{"formula": "rhombohedral MgLa2HfO6", "sg": "R3", "xc": "MACE-MPA-0 (machine-learned potential)", "elastic constant C44 [GPa]": 65.88, "Poisson's ratio (Hill average)": 0.245, "longitudinal speed of sound in a polycrystal [km/s]": 5.147, "transverse speed of sound in a polycrystal [km/s]": 2.993, "elastic Debye temperature [K]": 416.1}
{"formula": "rhombohedral Ga3AlBP5", "sg": "R3m", "xc": "PET-MAD-S 1.6+D3(BJ) (machine-learned potential)", "elastic constant C44 [GPa]": 53.38, "Poisson's ratio (Hill average)": 0.244, "Vickers hardness (empirical estimate) [GPa]": 8.812, "longitudinal speed of sound in a polycrystal [km/s]": 6.868, "transverse speed of sound in a polycrystal [km/s]": 3.999, "elastic Debye temperature [K]": 501.3}
{"formula": "tetragonal TiVN", "sg": "P4/nmm", "xc": "PET-OMat-S (machine-learned potential)", "elastic constant C44 [GPa]": 111.7, "Poisson's ratio (Hill average)": 0.274, "longitudinal speed of sound in a polycrystal [km/s]": 8.045, "transverse speed of sound in a polycrystal [km/s]": 4.486, "elastic Debye temperature [K]": 665.3}
{"formula": "trigonal K2La2SSe3", "sg": "P3m1", "xc": "SevenNet-0+D3(BJ) (machine-learned potential)", "elastic constant C44 [GPa]": 18.28, "Poisson's ratio (Hill average)": 0.290, "longitudinal speed of sound in a polycrystal [km/s]": 3.806, "transverse speed of sound in a polycrystal [km/s]": 2.070, "elastic Debye temperature [K]": 219.5}
{"formula": "tetragonal Mg4RhCu3", "sg": "P4/mmm", "xc": "PET-MAD-S 1.6 (machine-learned potential)", "elastic constant C44 [GPa]": 67.57, "Poisson's ratio (Hill average)": 0.327, "longitudinal speed of sound in a polycrystal [km/s]": 4.868, "transverse speed of sound in a polycrystal [km/s]": 2.466, "elastic Debye temperature [K]": 334.6}
{"formula": "tetragonal Ga7As6P", "sg": "I-4m2", "xc": "PET-MAD-S 1.6+D3(BJ) (machine-learned potential)", "elastic constant C44 [GPa]": 54.34, "Poisson's ratio (Hill average)": 0.240, "Vickers hardness (empirical estimate) [GPa]": 6.367, "longitudinal speed of sound in a polycrystal [km/s]": 4.868, "transverse speed of sound in a polycrystal [km/s]": 2.846, "elastic Debye temperature [K]": 335.0}
{"formula": "tetragonal Ba2PtSe", "sg": "P4/mmm", "xc": "PET-MAD-S 1.6 (machine-learned potential)", "elastic constant C44 [GPa]": 14.72, "Poisson's ratio (Hill average)": 0.268, "longitudinal speed of sound in a polycrystal [km/s]": 3.246, "transverse speed of sound in a polycrystal [km/s]": 1.827, "elastic Debye temperature [K]": 185.8}
{"formula": "trigonal RbMgScCl6", "sg": "P312", "xc": "PET-OMAD-S (machine-learned potential)", "elastic constant C44 [GPa]": 6.82, "Poisson's ratio (Hill average)": 0.306, "longitudinal speed of sound in a polycrystal [km/s]": 3.539, "transverse speed of sound in a polycrystal [km/s]": 1.870, "elastic Debye temperature [K]": 202.1}
{"formula": "MgZn4S2Se3", "sg": "R3m", "xc": "MACE-MPA-0 (machine-learned potential)", "elastic constant C44 [GPa]": 21.06, "Poisson's ratio (Hill average)": 0.313, "longitudinal speed of sound in a polycrystal [km/s]": 4.662, "transverse speed of sound in a polycrystal [km/s]": 2.433, "elastic Debye temperature [K]": 285.2}
{"formula": "rhombohedral Sr2AgAs", "sg": "R-3m", "xc": "MACE-MPA-0 (machine-learned potential)", "elastic constant C44 [GPa]": 12.06, "Poisson's ratio (Hill average)": 0.331, "longitudinal speed of sound in a polycrystal [km/s]": 3.071, "transverse speed of sound in a polycrystal [km/s]": 1.543, "elastic Debye temperature [K]": 158.8}
{"formula": "tetragonal Ti4Pt4SnSi3", "sg": "I-42m", "xc": "PET-OMAD-S (machine-learned potential)", "elastic constant C44 [GPa]": 81.88, "Poisson's ratio (Hill average)": 0.317, "longitudinal speed of sound in a polycrystal [km/s]": 5.176, "transverse speed of sound in a polycrystal [km/s]": 2.682, "elastic Debye temperature [K]": 345.6}
{"formula": "tetragonal BePbZn2S4", "sg": "I-42m", "xc": "DFT (PBEsol)", "elastic constant C44 [GPa]": 19.72}
{"formula": "trigonal CsLiSnBr6", "sg": "P312", "xc": "MACE-MPA-0+D3(BJ) (machine-learned potential)", "elastic constant C44 [GPa]": 3.57, "highest zone-centre vibration of the computed cell [cm⁻¹]": 242.8, "Poisson's ratio (Hill average)": 0.330, "longitudinal speed of sound in a polycrystal [km/s]": 2.104, "transverse speed of sound in a polycrystal [km/s]": 1.059, "elastic Debye temperature [K]": 105.6}
{"formula": "rhombohedral Sc2Cu2C", "sg": "R-3m", "xc": "PET-OMat-S (machine-learned potential)", "elastic constant C44 [GPa]": 39.59, "Poisson's ratio (Hill average)": 0.324, "longitudinal speed of sound in a polycrystal [km/s]": 5.301, "transverse speed of sound in a polycrystal [km/s]": 2.705, "elastic Debye temperature [K]": 361.1}
{"formula": "rhombohedral In3GaP2Sb2", "sg": "R3m", "xc": "SevenNet-0 (machine-learned potential)", "elastic constant C44 [GPa]": 14.22, "Poisson's ratio (Hill average)": 0.332, "Vickers hardness (empirical estimate) [GPa]": 2.410, "longitudinal speed of sound in a polycrystal [km/s]": 3.546, "transverse speed of sound in a polycrystal [km/s]": 1.779, "elastic Debye temperature [K]": 192.0}
{"formula": "CuAuAgIn", "sg": "P42/mmc", "xc": "SevenNet-0 (machine-learned potential)", "elastic constant C44 [GPa]": 8.99, "Poisson's ratio (Hill average)": 0.450, "longitudinal speed of sound in a polycrystal [km/s]": 3.215, "transverse speed of sound in a polycrystal [km/s]": 0.973, "elastic Debye temperature [K]": 127.2}
{"formula": "V2Al3", "sg": "P4/m", "xc": "PET-MAD-S 1.6 (machine-learned potential)", "elastic constant C44 [GPa]": 111.5, "Poisson's ratio (Hill average)": 0.275, "longitudinal speed of sound in a polycrystal [km/s]": 7.153, "transverse speed of sound in a polycrystal [km/s]": 3.986, "elastic Debye temperature [K]": 544.6}
{"formula": "tetragonal CaPtN", "sg": "P42/mmc", "xc": "SevenNet-l3i5 (machine-learned potential)", "elastic constant C44 [GPa]": 27.45, "Poisson's ratio (Hill average)": 0.311, "longitudinal speed of sound in a polycrystal [km/s]": 4.254, "transverse speed of sound in a polycrystal [km/s]": 2.227, "elastic Debye temperature [K]": 288.8}
{"formula": "tetragonal LaHf2Al4", "sg": "I4/mmm", "xc": "MACE-MPA-0 (machine-learned potential)", "elastic constant C44 [GPa]": 12.53, "Poisson's ratio (Hill average)": 0.349, "longitudinal speed of sound in a polycrystal [km/s]": 4.182, "transverse speed of sound in a polycrystal [km/s]": 2.013, "elastic Debye temperature [K]": 245.5}
{"formula": "hexagonal Ca2PtAuP2", "sg": "P-6m2", "xc": "SevenNet-0 (machine-learned potential)", "elastic constant C44 [GPa]": 14.06, "Poisson's ratio (Hill average)": 0.400, "longitudinal speed of sound in a polycrystal [km/s]": 3.682, "transverse speed of sound in a polycrystal [km/s]": 1.505, "elastic Debye temperature [K]": 184.3}
{"formula": "cubic BaPdF6 (barium hexafluoropalladate)", "sg": "Fm-3m", "xc": "HSE06 hybrid DFT", "elastic constant C44 [GPa]": 4.94, "Poisson's ratio (Hill average)": 0.345}
{"formula": "tetragonal HfTi2InB", "sg": "P4/mmm", "xc": "PET-OMat-S (machine-learned potential)", "elastic constant C44 [GPa]": 66.58, "Poisson's ratio (Hill average)": 0.220, "longitudinal speed of sound in a polycrystal [km/s]": 5.532, "transverse speed of sound in a polycrystal [km/s]": 3.317, "elastic Debye temperature [K]": 421.7}
{"formula": "tetragonal LaN2", "sg": "I4/mmm", "xc": "MACE-MPA-0 (machine-learned potential)", "remark": "doubtful: the cell is unstable against strain in DFT", "elastic constant C44 [GPa]": 33.64, "Poisson's ratio (Hill average)": 0.318, "longitudinal speed of sound in a polycrystal [km/s]": 5.130, "transverse speed of sound in a polycrystal [km/s]": 2.649, "elastic Debye temperature [K]": 358.8}
{"formula": "rhombohedral Ge5STe4", "sg": "R-3m", "xc": "MACE-MPA-0 (machine-learned potential)", "elastic constant C44 [GPa]": 50.91, "Poisson's ratio (Hill average)": 0.247, "longitudinal speed of sound in a polycrystal [km/s]": 3.990, "transverse speed of sound in a polycrystal [km/s]": 2.313, "elastic Debye temperature [K]": 259.2}